| Formula | System | Method | Remark | Result |
|---|---|---|---|---|
| Ga substituting for As near the interface of Al2O3 with the cation-terminated In0.5Ga0.5As(001) surface | interface 2: lower cation-terminated In0.5Ga0.5As(001) against Al2O3, depth in In0.5Ga0.5As: 4.7 Å, nearest neighbors of site: 2 Ga + 2 In | HISS | one site in one model; not converged with the cell's size; the same calculation in HSE06 missed its lab check | E(+1/0) − E_V, with E_V of In0.5Ga0.5As 0.06 eV; E(0/-1) − E_V, with E_V of In0.5Ga0.5As 0.52 eV |
| a Ga vacancy near the interface of pseudomorphic In0.5Ga0.5As on InP(001) | 5.2 Å into the In0.5Ga0.5As from interface 1, at a site bonded to 4 As | HISS | one site in one model; a metastable level in HSE06; the defect moves or rebonds away from this site; a broken-symmetry spin state; the same calculation in HSE06 missed its lab check | E(0/-1) − E_V, with E_V of In0.5Ga0.5As 0.55 eV |